Simulation summary

LaIrSb2 [Cmmm], antimony-121 Mössbauer spectra
functional: r2SCAN+rVV10
isomer shift (IS) at the Sb site relative to InSb: 0.26 mm/s
nuclear quadrupole coupling constant of antimony: -10.97 mm/s
antimony electric field gradient (V_zz): 25.0 ×10²¹ V/m²
Sb-site field-gradient asymmetry parameter: 0.29